{"formula": "LaHfSbO6", "sg": "P312, #149", "case": "calculated at 600 K", "xc": "r²SCAN", "lattice thermal conductivity along the a axis [W/(m K)]": 3.4, "lattice thermal conductivity along [010] [W/(m K)]": 3.4, "lattice part of the thermal conductivity along c [W/(m K)]": 2.4}
{"formula": "FeRhF6 (iron rhodium fluoride)", "sg": "R-3, #148", "case": "calculated at 600 K", "xc": "r2SCAN+U", "lattice thermal conductivity along the a axis [W/(m K)]": 5.5, "lattice thermal conductivity along [010] [W/(m K)]": 5.5, "lattice part of the thermal conductivity along c [W/(m K)]": 8.0}
{"formula": "AgVAsO6", "sg": "C2/c", "case": "at 300 K", "xc": "r²SCAN", "phonon thermal conductivity [W/(m K)]": 6.3, "lattice contribution to thermal conductivity in the isotopically pure limit [W/(m K)]": 6.3, "lattice thermal conductivity at a grain size of 100 nm [W/(m K)]": 4.4, "lattice thermal diffusivity [mm²/s]": 2.3, "ρc_v [MJ/(m³ K)]": 2.70, "mode-heat-capacity-weighted average anharmonic linewidth as a percentage of frequency": 2.5}
{"formula": "CsMnS3 (cesium manganese sulfide)", "sg": "P-1, #2", "case": "calculated at 300 K", "xc": "r2SCAN+rVV10", "remark": "metallic, and in good metals electrons carry most of the heat; the lattice part leaves out scattering by electrons, so may be too high", "lattice thermal conductivity along the a axis [W/(m K)]": 1.1, "lattice thermal conductivity along [010] [W/(m K)]": 0.67, "lattice part of the thermal conductivity along c [W/(m K)]": 0.47}
{"formula": "ordered Cu3Ta0.5Nb0.5Te4", "sg": "P-4m2, #115", "case": "calculated at 300 K", "xc": "r2SCAN+rVV10", "lattice thermal conductivity along the a axis [W/(m K)]": 5.0, "lattice thermal conductivity along [010] [W/(m K)]": 5.0, "lattice part of the thermal conductivity along c [W/(m K)]": 5.0}
{"formula": "CrTiWO6", "sg": "P42nm", "case": "at 600 K", "xc": "r2SCAN+U", "lattice thermal conductivity along the a axis [W/(m K)]": 4.5, "lattice thermal conductivity along [010] [W/(m K)]": 4.5, "lattice part of the thermal conductivity along c [W/(m K)]": 4.6}
{"formula": "RbNd2CuS4 (rubidium neodymium copper sulfide)", "sg": "Cmcm, #63", "case": "calculated at 600 K", "xc": "r²SCAN", "lattice thermal conductivity along the a axis [W/(m K)]": 1.5, "lattice thermal conductivity along [010] [W/(m K)]": 0.92, "lattice part of the thermal conductivity along c [W/(m K)]": 1.0}
{"formula": "K3GaO3 (potassium gallium oxide)", "sg": "C2/m, #12", "case": "calculated at 300 K", "xc": "r²SCAN", "phonon thermal conductivity [W/(m K)]": 1.4, "lattice contribution to thermal conductivity in the isotopically pure limit [W/(m K)]": 1.5, "lattice thermal conductivity at a grain size of 100 nm [W/(m K)]": 1.3, "lattice thermal diffusivity [mm²/s]": 0.72, "ρc_v [MJ/(m³ K)]": 2.02, "mode-heat-capacity-weighted average anharmonic linewidth as a percentage of frequency": 6.2}
{"formula": "mitrofanovite Pt3Te4", "case": "calculated at 600 K", "xc": "r2SCAN+rVV10", "remark": "metallic, and in good metals electrons carry most of the heat; by r2SCAN, their part is 39 W/(m K) at 300 K; the lattice part leaves out scattering by electrons, so may be too high", "lattice thermal conductivity along the a axis [W/(m K)]": 6.7, "lattice thermal conductivity along [010] [W/(m K)]": 6.7, "lattice part of the thermal conductivity along c [W/(m K)]": 0.87}
{"formula": "CrS2 (chromium sulfide)", "sg": "R3m, #160", "case": "calculated at 600 K", "xc": "r2SCAN+rVV10", "phonon thermal conductivity [W/(m K)]": 22, "lattice contribution to thermal conductivity in the isotopically pure limit [W/(m K)]": 23, "lattice thermal conductivity at a grain size of 100 nm [W/(m K)]": 14, "lattice thermal diffusivity [mm²/s]": 9.5, "ρc_v [MJ/(m³ K)]": 2.35, "mode-heat-capacity-weighted average anharmonic linewidth as a percentage of frequency": 0.73}
{"formula": "ZnCoTi(PO4)3", "sg": "R3c", "case": "at 300 K", "xc": "r2SCAN+U", "lattice thermal conductivity along the a axis [W/(m K)]": 1.9, "lattice thermal conductivity along [010] [W/(m K)]": 1.9, "lattice part of the thermal conductivity along c [W/(m K)]": 1.7}
{"formula": "intermetallic TiCoRuAl", "sg": "F-43m, #216", "case": "calculated at 300 K", "xc": "r²SCAN", "phonon thermal conductivity [W/(m K)]": 39, "lattice contribution to thermal conductivity in the isotopically pure limit [W/(m K)]": 46, "lattice thermal conductivity at a grain size of 100 nm [W/(m K)]": 23, "lattice thermal diffusivity [mm²/s]": 14, "ρc_v [MJ/(m³ K)]": 2.81, "mode-heat-capacity-weighted average anharmonic linewidth as a percentage of frequency": 0.22}
{"formula": "Sr2Fe3O3S2", "sg": "Pbam, #55", "case": "calculated at 300 K", "xc": "r²SCAN", "lattice thermal conductivity along the a axis [W/(m K)]": 1.3, "lattice thermal conductivity along [010] [W/(m K)]": 1.2, "lattice part of the thermal conductivity along c [W/(m K)]": 2.2}
{"formula": "SrBi2SnS6", "sg": "R3", "case": "at 300 K", "xc": "r2SCAN+rVV10", "lattice thermal conductivity along the a axis [W/(m K)]": 1.3, "lattice thermal conductivity along [010] [W/(m K)]": 1.3, "lattice part of the thermal conductivity along c [W/(m K)]": 1.5}
{"formula": "ThWO4(TeO3)", "sg": "P2_1/c, #14", "case": "calculated at 600 K", "xc": "r²SCAN", "phonon thermal conductivity [W/(m K)]": 1.3, "lattice contribution to thermal conductivity in the isotopically pure limit [W/(m K)]": 1.3, "lattice thermal conductivity at a grain size of 100 nm [W/(m K)]": 1.3, "lattice thermal diffusivity [mm²/s]": 0.47, "ρc_v [MJ/(m³ K)]": 2.80, "mode-heat-capacity-weighted average anharmonic linewidth as a percentage of frequency": 6.4}
{"formula": "Yb2O2(CN2)", "sg": "P-3m1, #164", "case": "calculated at 600 K", "xc": "r²SCAN", "lattice thermal conductivity along the a axis [W/(m K)]": 4.4, "lattice thermal conductivity along [010] [W/(m K)]": 4.4, "lattice part of the thermal conductivity along c [W/(m K)]": 2.5}
{"formula": "MgZrTeO6", "sg": "P-31c, #163", "case": "calculated at 600 K", "xc": "r²SCAN", "lattice thermal conductivity along the a axis [W/(m K)]": 2.6, "lattice thermal conductivity along [010] [W/(m K)]": 2.6, "lattice part of the thermal conductivity along c [W/(m K)]": 1.7}
{"formula": "Ca3P4 (calcium phosphide)", "sg": "Fdd2, #43", "case": "calculated at 600 K", "xc": "r²SCAN", "lattice thermal conductivity along the a axis [W/(m K)]": 1.9, "lattice thermal conductivity along [010] [W/(m K)]": 1.7, "lattice part of the thermal conductivity along c [W/(m K)]": 1.8}
{"formula": "spinel ZnIn2O4", "case": "calculated at 300 K", "xc": "r²SCAN", "phonon thermal conductivity [W/(m K)]": 18, "lattice contribution to thermal conductivity in the isotopically pure limit [W/(m K)]": 18, "lattice thermal conductivity at a grain size of 100 nm [W/(m K)]": 7.9, "lattice thermal diffusivity [mm²/s]": 6.9, "ρc_v [MJ/(m³ K)]": 2.62, "mode-heat-capacity-weighted average anharmonic linewidth as a percentage of frequency": 1.5}
{"formula": "Li2Ga2GeS6", "sg": "Fdd2, #43", "case": "calculated at 300 K", "xc": "r²SCAN", "phonon thermal conductivity [W/(m K)]": 1.2, "lattice contribution to thermal conductivity in the isotopically pure limit [W/(m K)]": 1.2, "lattice thermal conductivity at a grain size of 100 nm [W/(m K)]": 1.0, "lattice thermal diffusivity [mm²/s]": 0.73, "ρc_v [MJ/(m³ K)]": 1.69, "mode-heat-capacity-weighted average anharmonic linewidth as a percentage of frequency": 4.8}
{"formula": "YAsS4", "sg": "P-1, #2", "case": "calculated at 300 K", "xc": "r2SCAN+rVV10", "phonon thermal conductivity [W/(m K)]": 2.5, "lattice contribution to thermal conductivity in the isotopically pure limit [W/(m K)]": 2.5, "lattice thermal conductivity at a grain size of 100 nm [W/(m K)]": 1.7, "lattice thermal diffusivity [mm²/s]": 1.6, "ρc_v [MJ/(m³ K)]": 1.51, "mode-heat-capacity-weighted average anharmonic linewidth as a percentage of frequency": 1.7}
{"formula": "Sr2AlGeP", "sg": "P2_1/m, #11", "case": "calculated at 300 K", "xc": "r2SCAN+rVV10", "lattice thermal conductivity along the a axis [W/(m K)]": 1.8, "lattice thermal conductivity along [010] [W/(m K)]": 4.4, "lattice part of the thermal conductivity along c [W/(m K)]": 1.6}
{"formula": "Al2BiP (aluminum bismuth phosphide)", "sg": "I-42d, #122", "case": "calculated at 300 K", "xc": "r2SCAN+rVV10", "lattice thermal conductivity along the a axis [W/(m K)]": 24, "lattice thermal conductivity along [010] [W/(m K)]": 24, "lattice part of the thermal conductivity along c [W/(m K)]": 20}
{"formula": "CsVCl3 (cesium vanadium chloride)", "sg": "P6_3/mmc, #194", "case": "calculated at 300 K", "xc": "r2SCAN+U+rVV10", "lattice thermal conductivity along the a axis [W/(m K)]": 0.84, "lattice thermal conductivity along [010] [W/(m K)]": 0.84, "lattice part of the thermal conductivity along c [W/(m K)]": 3.9}
{"formula": "KCoO2", "sg": "P4/nmm", "case": "at 600 K", "xc": "r2SCAN+U", "phonon thermal conductivity [W/(m K)]": 4.1, "lattice contribution to thermal conductivity in the isotopically pure limit [W/(m K)]": 4.1, "lattice thermal conductivity at a grain size of 100 nm [W/(m K)]": 3.4, "lattice thermal diffusivity [mm²/s]": 1.5, "ρc_v [MJ/(m³ K)]": 2.75, "mode-heat-capacity-weighted average anharmonic linewidth as a percentage of frequency": 4.7}
{"formula": "CrSbS4", "sg": "C2/m, #12", "case": "calculated at 300 K", "xc": "r2SCAN+rVV10", "lattice thermal conductivity along the a axis [W/(m K)]": 3.1, "lattice thermal conductivity along [010] [W/(m K)]": 30, "lattice part of the thermal conductivity along c [W/(m K)]": 24}
{"formula": "Pb2Cu(BO3)2", "sg": "P2_1/c, #14", "case": "calculated at 300 K", "xc": "r²SCAN", "phonon thermal conductivity [W/(m K)]": 1.6, "lattice contribution to thermal conductivity in the isotopically pure limit [W/(m K)]": 1.6, "lattice thermal conductivity at a grain size of 100 nm [W/(m K)]": 1.3, "lattice thermal diffusivity [mm²/s]": 0.68, "ρc_v [MJ/(m³ K)]": 2.28, "mode-heat-capacity-weighted average anharmonic linewidth as a percentage of frequency": 4.3}
{"formula": "Na2PtO2 (sodium platinum oxide)", "sg": "Immm, #71", "case": "calculated at 300 K", "xc": "r²SCAN", "lattice thermal conductivity along the a axis [W/(m K)]": 48, "lattice thermal conductivity along [010] [W/(m K)]": 9.7, "lattice part of the thermal conductivity along c [W/(m K)]": 6.7}
{"formula": "La3ZnAlS7 (lanthanum zinc aluminum sulfide)", "sg": "P6_3, #173", "case": "calculated at 300 K", "xc": "r²SCAN", "lattice thermal conductivity along the a axis [W/(m K)]": 1.5, "lattice thermal conductivity along [010] [W/(m K)]": 1.5, "lattice part of the thermal conductivity along c [W/(m K)]": 2.3}
{"formula": "CaVF4 (calcium vanadium fluoride)", "sg": "I4_1md, #109", "case": "calculated at 300 K", "xc": "r2SCAN+U", "phonon thermal conductivity [W/(m K)]": 5.8, "lattice contribution to thermal conductivity in the isotopically pure limit [W/(m K)]": 5.8, "lattice thermal conductivity at a grain size of 100 nm [W/(m K)]": 4.7, "lattice thermal diffusivity [mm²/s]": 2.3, "ρc_v [MJ/(m³ K)]": 2.52, "mode-heat-capacity-weighted average anharmonic linewidth as a percentage of frequency": 2.5}
{"formula": "CaAu2F8 (calcium gold fluoride)", "sg": "I422, #97", "case": "calculated at 300 K", "xc": "r²SCAN", "lattice thermal conductivity along the a axis [W/(m K)]": 2.1, "lattice thermal conductivity along [010] [W/(m K)]": 2.1, "lattice part of the thermal conductivity along c [W/(m K)]": 3.0}
{"formula": "SrSnGeO5", "sg": "C2/c", "case": "at 300 K", "xc": "r²SCAN", "lattice thermal conductivity along the a axis [W/(m K)]": 4.3, "lattice thermal conductivity along [010] [W/(m K)]": 4.0, "lattice part of the thermal conductivity along c [W/(m K)]": 3.5}